When the Pt_{i} defect in ZB gallium monoarsenide (charge +1, spin 1/2, about C1 symmetry, nucleus: As with 4 Ga at 2.41 to 2.47 Å, 3.93 Å from the atom with the most spin) is calculated with HSE06 hybrid DFT, the arsenic-75 quadrupolar coupling constant CQ is 28.8 MHz, the η is 0.35, the site spin magnetisation (Voronoi-cell integration) is 0.028 electrons, the site-projected net spin of s character (PAW sphere) is 0.001 electrons and the atomic p spin population ρp (PAW sphere) is 0.016 electrons.